Calculated properties

formula	case	theory	remark	surface stress along the cell's 7.55 Å edge (positive if tensile) [N/m]	surface stress perpendicular to the cell's 7.55 Å edge (positive if tensile) [N/m]	magnitude of the shear surface stress along the cell's 7.55 Å edge [N/m]
suspended 8-cation-layer-thick TiO2 membrane cut parallel to the (100) plane of anatase (I41/amd)	2×1 supercell of 72 Å², on each face 2 O sites each replaced by 2 Cl	r2SCAN+rVV10	not checked against measurements	1.81	1.35	0.00